Computed values

[HSE06-D3(BJ)//r2SCAN+rVV10] fluorinated β-phase Ga₂O₃(010) with 11.6 F per square nanometre, ligand transfer F* + SiCl4 → Cl* + SiFCl3, which hands Cl to a top Ga atom (originally bonded to 3 F and 2 O), 1.37 nm² cell (remark: r2SCAN+rVV10 missed its lab check on barriers; the surface is metastable, as it has a lower form): ΔE‡ relative to the adsorbed state = 0.42 eV, TS energy relative to separated reactants = -0.31 eV, E_a,rev (from the adsorbed products) = 0.53 eV
[GGA-PBEsol] Ruddlesden-Popper phase Ca₃Hf₂O₇, (001) film at 0% biaxial strain, space group Cmc21 (remark: not checked against measurements): strain energy relative to the unstrained cell = 27.0 meV per formula unit, average in-plane stress (tensile positive) = -0.1 GPa
[transition-state theory with Eckart tunneling on PW6B95-D3(BJ)//ωB97X-D3(BJ)] gas-phase ligand-exchange reaction Si(CH₃)₄ + AlCl₃ → SiCl(CH₃)₃ + Al(CH₃)Cl₂ (remark: not checked against measurements): log10(k_∞/cm³ molecule⁻¹ s⁻¹) at 100 °C = -27.9, log10(k_∞/cm³ molecule⁻¹ s⁻¹) at 200 °C = -25.0, log10(k_∞/cm³ molecule⁻¹ s⁻¹) at 300 °C = -23.2, log10(k_∞/cm³ molecule⁻¹ s⁻¹) at 400 °C = -21.8
[PBEsol + Landauer transport] Co solutes at the symmetric Σ3 (111)[11̄0] tilt boundary in bcc W, interstitial, 2.87 solute atoms per nm² (remark: the same calculation in r2SCAN missed its lab check on pure metals' clean boundaries; may not be converged): solute contribution to the specific grain boundary resistance = -0.38 fΩ m², resistance-area product = 1.03 fΩ m², ⟨R⟩, average electron reflection probability = 48.9 %, areal Landauer conductance = 0.4747 ×10¹⁵ S/m²
[ωB97X-D3(BJ)] gaseous Rh(allyl)(CO)2⁺, doublet, cation of: (allyl)dicarbonylrhodium: energy of zero-point vibrations = 2.400 eV
[PBE0-D3(BJ) on r2SCAN+rVV10 geometries] a-HfSiO₄, one H2O molecule, at one cell's lowest site, centred 2.46 Å from the nearest atom of the undisturbed glass, closest contact H to O 1.72 Å (remark: not checked against measurements; a learned potential made the glass; for the intact gas, which may also react with the glass): solution energy (relative to the free gas, negative if bound) = -1.67 eV
[HSE06-D3(BJ)//r2SCAN+rVV10] amorphous AlOF, reaction Al(acac)* + F* + Sn(acac)2(g) → Al(acac)2* + SnF(acac)(g) at a top Al atom (originally bonded to 4 F and 2 O), in a rebuilt form of the surface, 1.39 nm² cell (remark: not checked against measurements; a state may be metastable; one site of one small amorphous model): energy change on ligand uptake = 0.29 eV
[transition-state theory on r2SCAN+rVV10 (no better than guessing on published processes)] bare C54-TiSi2(001) versus amorphous SiO2 with 4.1 OH per nm², initial uptake of HfCl4 after the inhibitor trimethoxy(propyl)silane (100 Pa; a full layer wherever it stays), precursor at 10 Pa (remark: this method missed its lab check on sticking probabilities; first steps on ideal surfaces, not a film's selectivity; one patch of a glass that a learned potential made; the slab has a lower form; this approach missed its lab check on selectivity; uptake on TiSi2(001) is rough): log10 of the uptake rate on TiSi₂(001) over that on SiO₂ at 150 °C = 0.0, log10 of the uptake rate on TiSi₂(001) over that on SiO₂ at 250 °C = 0.0, log10 of the uptake rate on TiSi₂(001) over that on SiO₂ at 350 °C = 0.0
[r2SCAN+rVV10] tetragonal polymorph of ZrO₂ (P42/nmc), clamped to the polar phase's (011) plane at -1% biaxial strain, in its own lowest orientation: calculated density = 6.107 g cm⁻³, effective IR-active phonon frequency = 202 cm⁻¹
[GGA-PBEsol] wurtzite-structure GaN with 45.8% of its cation sites occupied by Sc, stress-free, one quasi-random Ga26Sc22N48 cell, single domain (remark: not checked against measurements): piezoelectric stress coefficient e33 = 2.21 C m⁻², piezoelectric stress coefficient e31 = -0.57 C m⁻², piezoelectric stress coefficient e15 = -0.22 C m⁻², clamped-film piezoelectric coefficient e31,f = -2.18 C m⁻²
[PBE0-D3(BJ)//ωB97X-D3(BJ)] dissociation of gaseous Ga(GeH₃)Cl₂ into GaCl₂ and GeH₃ (remark: not checked against measurements): bond dissociation energy at 0 K = 2.78 eV
[r2SCAN+rVV10] a parallel bilayer of MoSe2 sliding from AbA BcB to AbA CaC stacking, under a vertical pressure of 2 GPa, sites lettered from the bottom, anions in capitals (remark: not checked against measurements): energy per unit length of a shear soliton (FK model) = 1.158 eV/nm, tensile domain wall energy γ_DW from the Frenkel-Kontorova model = 1.868 eV/nm, tensile soliton width (Frenkel-Kontorova model) = 4.88 nm
[r²SCAN] a-Ga-Zn-O (cation ratio Ga:Zn = 1:5), O atom (bonded to 2 Ga and 1 Zn; 2.81 Å from the defect) at interstitial H (charge -1; as a hydroxyl; nearest metals Zn at 2.5 Å, Zn at 2.6 Å, Zn at 2.7 Å, Zn at 3.0 Å and Zn at 3.0 Å) (remark: such values missed their lab check; a learned potential made the glass; it may ionize in a larger cell; metals trap two of the electrons, and in HSE06 such forms are almost never as stable as charge +1): ¹⁷O C_Q = 5.47 MHz, electric-field-gradient (EFG) asymmetry η = 0.61
[HSE] H interstitial close to the Si(001)/Al₂O₃ interface, 0.2 Å into the Si from interface 2, the lower (001) face of Si against Al2O3, bonded to 1 O at charge +1, bonded to 1 Si at charge -1 (remark: one site in one model; this method missed its lab check): isotropic 29Si hyperfine splitting constant of the atom bearing the most spin density, in the 0 charge state = -188.8 MHz
[PBEsol ΔSCF on r2SCAN geometries] m-ZrO₂(010) with TiN(001) top and bottom electrodes and 5.5 additional O atoms per nm², O atom (bonded to 1 Ti at 2.01 Å and 3 Zr at 2.30 to 2.48 Å; 4.0 Å from the defect's centre; 2.1 Å into the monoclinic ZrO2(010) from the electrode's outer plane) at an O vacancy (2.0 Å into the monoclinic ZrO2(010) from the electrode's outer plane) in a stack (remark: atoms' shifts narrowly missed their lab check; one small model of the interface; includes a wider rearrangement of the stack; atoms move off their sites; the defect has rebonded away from its first site): O 1s BE shift vs. the same atom without the defect = -0.19 eV, initial-state O 1s binding energy shift relative to the same atom in the defect-free structure = -0.12 eV, final-state contribution to the O 1s core-level shift relative to the same atom without the defect = -0.07 eV
[transition-state theory with Eckart tunneling on PW6B95-D3(BJ)//ωB97X-D3(BJ)] gas-phase reaction MoO2Br2 + SiH3OH → MoO2(OSiH3)Br + HBr, second reactant: a molecular model of a lone silanol, in its smallest model; surface modeled: silica (remark: not checked against measurements): log10(k_∞/cm³ molecule⁻¹ s⁻¹) at 100 °C = -20.5, log10(k_∞/cm³ molecule⁻¹ s⁻¹) at 200 °C = -19.3, log10(k_∞/cm³ molecule⁻¹ s⁻¹) at 300 °C = -18.5, log10(k_∞/cm³ molecule⁻¹ s⁻¹) at 400 °C = -17.9